Calculated properties

Crystal, Space group, Case, Method, Remark, D(E) averaged from about 0.2 eV below to about 0.2 eV above E_F [states/eV per atom]
BaHg2 (110) surface, Imma, 4.3 Å film, GGA-PBEsol, doubtful, 0.565
Ti3In (111) surface, Pm-3m, 11.9 Å film, HSE03, -, 1.101